{"compound": "BeAg2SiTe4", "space_group": "I-4", "method": "LDA", "formation energy [eV/atom]": -0.11}
{"compound": "CdGeO3", "space_group": "C2/c", "method": "r2SCAN", "formation energy [eV/atom]": -1.64}
{"compound": "BaPtAl2", "space_group": "Cmcm", "method": "r2SCAN", "formation energy [eV/atom]": -0.86}
{"compound": "Rb2CaZn2Se3S", "space_group": "Cm", "method": "HSE06", "formation energy [eV/atom]": -1.34}
{"compound": "MnPd4Cu4", "space_group": "I4/mmm", "method": "MACE-MPA-0 (machine-learned potential)", "formation energy [eV/atom]": -0.15}
{"compound": "Co4CuSe8", "space_group": "F-43m", "method": "MACE-MPA-0 (machine-learned potential)", "formation energy [eV/atom]": -0.31}
{"compound": "Ba3SrLa2O6", "space_group": "C2", "method": "r2SCAN", "formation energy [eV/atom]": -2.93}
{"compound": "LaH2Cl", "space_group": "R-3m", "system": "2D form, 1 layer", "method": "rVV10", "formation energy [eV/atom]": -1.31}
{"compound": "Hf2SnS6", "space_group": "P-31m", "method": "LDA", "remark": "doubtful: it includes the strain energy of another functional's geometry", "formation energy [eV/atom]": -1.24}
{"compound": "CdHg2SSe2", "space_group": "Cmc21", "method": "r²SCAN+SOC", "remark": "doubtful: it includes the strain energy of another functional's geometry", "formation energy [eV/atom]": -0.44}
{"compound": "Ti5C4O", "space_group": "Immm", "method": "LDA", "remark": "doubtful: it includes the strain energy of another functional's geometry", "formation energy [eV/atom]": -1.39}
{"compound": "Sr4Pt2Au", "space_group": "R-3m", "method": "SCAN+rVV10", "remark": "doubtful: it includes the strain energy of another functional's geometry", "formation energy [eV/atom]": -0.81}
{"compound": "MgSn7O8", "space_group": "Amm2", "system": "2D form, 1 layer", "method": "r²SCAN+D3(BJ)", "formation energy [eV/atom]": -1.46}
{"compound": "Pd6AgGa2", "space_group": "Fmmm", "method": "MS2", "remark": "doubtful: it includes the strain energy of another functional's geometry", "formation energy [eV/atom]": -0.42}
{"compound": "WCoPt2", "space_group": "I4/mmm", "method": "MACE-MPA-0 (machine-learned potential)", "formation energy [eV/atom]": -0.21}
{"compound": "NiGa2Al", "space_group": "Cmcm", "method": "PBEsol", "formation energy [eV/atom]": -0.32}
{"compound": "La2Ni3Pd3Au", "space_group": "Cm", "method": "HSE06", "formation energy [eV/atom]": -0.57}
{"compound": "Y2PdGa", "space_group": "Fm-3m", "method": "rMS-RPBEl", "remark": "doubtful: it includes the strain energy of another functional's geometry", "formation energy [eV/atom]": -0.75}
{"compound": "CaZnSe2", "space_group": "Cmmm", "method": "PET-OMAD-S (machine-learned potential)", "formation energy [eV/atom]": -1.12}
{"compound": "NiCuTe", "space_group": "F-43m", "method": "OFR2", "remark": "doubtful: it includes the strain energy of another functional's geometry", "formation energy [eV/atom]": -0.08}
{"compound": "Sn6AsP2Se6", "space_group": "C2/m", "method": "rev-vdW-DF2", "formation energy [eV/atom]": -0.24}
{"compound": "Co6NiAgCu4", "space_group": "Cm", "method": "PBEsol", "formation energy [eV/atom]": 0.19}
{"compound": "Ba3Ag3Al2CdGe6", "space_group": "F222", "method": "PET-OMAD-S (machine-learned potential)", "formation energy [eV/atom]": -0.40}
{"compound": "strontium magnesium pyrophosphate", "space_group": "C2", "method": "r2SCAN", "formation energy [eV/atom]": -2.90}
{"compound": "Co7Pt", "space_group": "Fm-3m", "method": "OFR2", "formation energy [eV/atom]": 0.01}
{"compound": "Ca3CdZn2N2As2", "space_group": "Pm", "method": "PET-MAD-S 1.6 (machine-learned potential)", "formation energy [eV/atom]": -0.80}
{"compound": "Sc3Ir2Co", "space_group": "P-3m1", "method": "MACE-MPA-0 (machine-learned potential)", "formation energy [eV/atom]": -0.82}
{"compound": "Ba2NiPtGe6", "space_group": "Amm2", "method": "PBEsol", "formation energy [eV/atom]": -0.61}
{"compound": "CrFePd2Pt4", "space_group": "P4/mmm", "method": "MS-PBEl", "remark": "doubtful: it includes the strain energy of another functional's geometry", "formation energy [eV/atom]": -0.26}
{"compound": "Nb5Cr", "space_group": "Cmmm", "method": "HSE06", "formation energy [eV/atom]": 0.23}
{"compound": "SrHN", "space_group": "Pnma", "method": "r²SCAN+D4", "remark": "doubtful: it includes the strain energy of another functional's geometry", "formation energy [eV/atom]": -0.88}
{"compound": "Nb4CrN5", "space_group": "I4/m", "method": "HSE06", "remark": "doubtful: it includes the strain energy of another functional's geometry", "formation energy [eV/atom]": -0.99}